{"compound": "m-O₂Zr", "system": "Ni_{Zr} defect, charge 0, spin 1, about C1 symmetry, nucleus: Ni with 6 O at 1.86 to 2.18 Å, part of the defect and with the most spin", "method": "r2SCAN on HSE06 geometries", "remark": "transition-metal guests' couplings missed their lab check; a lower, rearranged state exists; much of the isotropic part may be the PAW potential's error; the orbital term is left out, and may be large", "isotropic ⁶¹Ni hyperfine coupling a [MHz]": 19.5}